DFT results

Q: What does r2SCAN+rVV10 give for a regular Si-N bond near the interface of Si3N4 on the polar faces of GaN (1.1 Å into the amorphous Si3N4 from interface 2, the N face, (000-1), of GaN against Si3N4, total charge 0, reaction: Si-N + H2O → Si-OH + H-N) (remark: one path at one site in one model; the bonds that change differ from those named; an end point may not be fully relaxed; may include a change elsewhere in the stack; the path dips below its end; not checked against measurements)?
A: The ΔE = E_final − E_initial is -0.04 eV.

Task: estimate the HISS result for host O atom near the interface of a-Al₂O₃ on a-InGaZn₄O₇ (1.0 Å into the amorphous InGaZn4O7 from interface 1, total charge +1, reaction: among the atoms of O-H, a step that breaks Zn-O and O-H and forms In-O and O-H) (remark: one path at one site in one model; not checked against measurements).
Answer: ΔE = E_final − E_initial 0.78 eV

Q: What does HISS give for a C dangling bond on a top-layer C_Si antisite back-bonded to three C atoms near the polar-face SiO₂/4H-SiC interface (model 4) (0.9 Å into the 4H-SiC from interface 1, the Si face, (0001), of 4H-SiC against SiO2, total charge 0, reaction: C-H + HF → C-F + H2) (remark: one path at one site in one model; an end point may not be fully relaxed; not checked against measurements)?
A: The ΔE = E_final − E_initial is 1.10 eV.

Q: What does r²SCAN give for a Si dangling bond (backed by three Si) near the interface of HfO2 on Si(001) (0.6 Å into the Si from interface 1, the upper (001) face of Si against HfO2, total charge 0, reaction: Si• + H2O → Si-OH + H) (remark: one path at one site in one model; the released atom ends up bonded, not free; an end point may not be fully relaxed; not checked against measurements)?
A: The ΔE = E_final − E_initial is 0.27 eV.

Task: estimate the HSE06 result for an N vacancy near the interface of Si2N2O on Si(001) (1.4 Å into the amorphous Si2N2O from interface 1, total charge +1, reaction: among the atoms of the N vacancy + H2, a step that breaks N-Si, Si-Si and H-H and forms Si-H and Si-H) (remark: one path at one site in one model; not checked against measurements).
Answer: ΔE = E_final − E_initial -0.14 eV

Q: What does HSE06 give for regular gallium-oxygen bond near the interface of amorphous Al₂O₃ on amorphous InGaZnO₄ (2.3 Å into the amorphous InGaZnO4 from interface 1, total charge 0, reaction: among the atoms of Ga-O + H2, a step that breaks Ga-O, In-O, In-O, In-O, Zn-O, Zn-O, Zn-O, O-Al and H-H and forms In-O, In-O, Zn-O, Zn-H, Zn-O, O-H and O-Al) (remark: one path at one site in one model; may include a change elsewhere in the stack; not checked against measurements)?
A: The ΔE = E_final − E_initial is 0.53 eV.

Task: estimate the HSE06 result for a Si dangling bond (backed by two Si and one O) near the interface of SiO2 on Si(001) (model 3) (0.7 Å into the Si from interface 2, total charge 0, reaction: Si• + HF → Si-F + H) (remark: one path at one site in one model; the released atom ends up bonded, not free; not checked against measurements).
Answer: ΔE = E_final − E_initial -0.72 eV

Task: estimate the HSE06 result for regular hafnium-oxygen bond near the interface of amorphous HfO₂ on amorphous In₂O₃ (2.0 Å into the amorphous HfO2 from interface 1, total charge 0, reaction: Hf-O + H2 → Hf-H + H-O) (remark: one path at one site in one model; an end point may not be fully relaxed; the path dips below its end; the products have a lower arrangement; not checked against measurements).
Answer: ΔE = E_final − E_initial 0.69 eV